DFT results

TiMo6Al [Pm-3, no. 200], Ge_Al center, substitution level 1/4 | r2SCAN meta-GGA | density of states within about 0.4 eV of the Fermi level 0.681 states/eV per atom
Sr2LaRh4Sb3 [P-4m2, no. 115], neutral V_Sr center, 30 atoms/cell | OFR2 | density of states within about 0.4 eV of the Fermi level 0.648 states/eV per atom
Ru3CoNi2Al6 [Amm2] | vdW-DF3-opt2 (remark: doubtful) | density of states within about 0.4 eV of the Fermi level 0.446 states/eV per atom
Hf5IrGa2 [Fmmm, no. 69], neutral Xe_i center, 32 atoms/cell | r2SCAN meta-GGA | density of states within about 0.4 eV of the Fermi level 0.793 states/eV per atom
NbMnRh6 [P4/mmm, no. 123], neutral V_Rh center (site 2 of 2), 32 atoms/cell | r²SCAN+rVV10 | density of states within about 0.4 eV of the Fermi level 0.906 states/eV per atom | spin polarisation near the Fermi level 9.85 % | net spin moment of the cell 15.24 μB | largest spin moment on one atom 4.016 μB
VCo2Pt [P4/mmm, no. 123] | r2SCAN meta-GGA (remark: doubtful) | density of states within about 0.4 eV of the Fermi level 0.699 states/eV per atom | spin polarisation near the Fermi level -77.55 % | largest spin moment on one atom 1.687 μB
Hf15B3C2N10 [Cm, no. 8], two solute atoms far from each other | SG4 | density of states within about 0.4 eV of the Fermi level 0.223 states/eV per atom
Y6Ga2O [Fm-3m, no. 225] | HSE06 hybrid DFT | density of states within about 0.4 eV of the Fermi level 0.737 states/eV per atom
Mg4In4Sn [I4/mmm, no. 139], neutral In_Mg center, 27 atoms/cell | HSE06 hybrid DFT | density of states within about 0.4 eV of the Fermi level 0.356 states/eV per atom
Au6Ag15Zn10Ni2 [Cm], close pair | DFT (PBEsol) | density of states within about 0.4 eV of the Fermi level 0.350 states/eV per atom
cubic perovskite BaMoO3 [Pm-3m], Na substituting for Ba, 7.14% Na | HSE06 hybrid DFT | density of states within about 0.4 eV of the Fermi level 0.307 states/eV per atom
Pd3S8 [R-3, no. 148], Se_S center (4-fold site), substitution level 1/24 | r2SCAN meta-GGA | density of states within about 0.4 eV of the Fermi level 0.471 states/eV per atom
BaZnSn2 [C2/c, no. 15] | AM05 (remark: doubtful) | density of states within about 0.4 eV of the Fermi level 0.289 states/eV per atom
A15 Mo3Pt [Pm-3n], Pd substituting for Mo, 4.17% Pd | r2SCAN meta-GGA (remark: doubtful) | density of states within about 0.4 eV of the Fermi level 0.905 states/eV per atom
VPt12Zn3 [P4/mmm], Ni substituting for Pt (site 2 of 5), 8.33% Ni | HSE06 hybrid DFT | density of states within about 0.4 eV of the Fermi level 0.504 states/eV per atom
Sc3Ni8In [P3m1, no. 156] | DFT (PBEsol) | density of states within about 0.4 eV of the Fermi level 0.839 states/eV per atom | shear modulus (Hill average) 64.57 GPa | Young's modulus (Hill average) 170.8 GPa | elastic constant C11 264.3 GPa | elastic constant C12 119.2 GPa | elastic constant C13 101.2 GPa
Ti2MnRh2AuGa2 [P-4m2, no. 115] | r²SCAN+rVV10 | density of states within about 0.4 eV of the Fermi level 0.399 states/eV per atom
Li2MgIrO4 [P2/m, no. 10] | DFT (PBEsol) | density of states within about 0.4 eV of the Fermi level 0.467 states/eV per atom | spin polarisation near the Fermi level -14.27 % | largest spin moment on one atom 0.283 μB
Sr3NiAl3Ge2 [P-62m, no. 189], Sn_Al center, Sn doping level: 5.56% | DFT-LDA | density of states within about 0.4 eV of the Fermi level 0.443 states/eV per atom
Zr4AuC2As [P-6m2, no. 187], Mo_Zr center (site 2 of 2), substitution level 1/16 | r2SCAN meta-GGA | density of states within about 0.4 eV of the Fermi level 0.490 states/eV per atom
Sc3ZnAl3Ge2 [P31m, no. 157] | EV93 | density of states within about 0.4 eV of the Fermi level 0.451 states/eV per atom
Zr2Zn3Al3 [Pmmm, no. 47], Sc_Zr center, substitution level 1/8 | r²SCAN+SOC | density of states within about 0.4 eV of the Fermi level 0.277 states/eV per atom
In2Ga6N7Sb [Pm] | DFT (PBEsol) | density of states within about 0.4 eV of the Fermi level 0.101 states/eV per atom
ZrNiCuAl [F-43m, no. 216], Ga_Al center, substitution level 1/8 | HISS | density of states within about 0.4 eV of the Fermi level 0.293 states/eV per atom
Pd3Au4Cu [C2/m, no. 12], neutral V_Pd center (next to 8 Au and 4 Pd), 32 atoms/cell | HSE06 hybrid DFT (remark: doubtful: the average over energy may be far from the value at the Fermi level itself, and can even change the other way) | density of states within about 0.4 eV of the Fermi level 0.258 states/eV per atom
ordered VW0.5Mo0.5Te4 [Pmm2, no. 25], As_Te center (next to 2 Mo and 1 V), substitution level 1/16 | DFT (PBEsol) | density of states within about 0.4 eV of the Fermi level 0.595 states/eV per atom | net spin moment of the cell 3.005 μB | largest spin moment on one atom 1.048 μB
Ba4PtPdBr2 [P2/m, no. 10], neutral V_Pt center, 32 atoms/cell | DFT-LDA | density of states within about 0.4 eV of the Fermi level 0.535 states/eV per atom
CeIrIn5 [P4/mmm, no. 123], Sn_In center (12-fold site), substitution level 1/20 | HSE12 | density of states within about 0.4 eV of the Fermi level 0.296 states/eV per atom | spin polarisation near the Fermi level -3.51 % | net spin moment of the cell 3.765 μB | largest spin moment on one atom 0.983 μB
LaIr3Pt2 [P6/mmm, no. 191], neutral Ir_Pt center, 36 atoms/cell | TM | density of states within about 0.4 eV of the Fermi level 0.855 states/eV per atom
ordered GeS1.5Se0.25Te0.25 [R3m, no. 160] | DFT (PBEsol) | density of states within about 0.4 eV of the Fermi level 0.298 states/eV per atom
Zr2S [P-3m1], Te substituting for S, 1 in 9 | r²SCAN+SOC | density of states within about 0.4 eV of the Fermi level 0.436 states/eV per atom
Ga5AlN5As [Cm, no. 8], O_N center (site 3 of 5), substitution level 1/15 | HSE06 hybrid DFT | density of states within about 0.4 eV of the Fermi level 0.060 states/eV per atom